Sn-doped InP (F-43m, 3.1×10²⁰ cm⁻³, 1.56% of P sites substituted), periodic neutral dopants, pristine r2SCAN+rVV10 cell by r2SCAN (remark: not checked against measurements) → mean lattice strain Δa/a on cell relaxation 0.175 %, dopant lattice expansion coefficient β = (Δa/a)/N 5.72 Å^3, calculated ΔE_g from dopant-induced strain only -0.031 eV